Q: What does DD-RSH-CAM give for Li on the Si site in β-silicon nitride?
A: The lowest thermodynamically stable charge state is -3 e.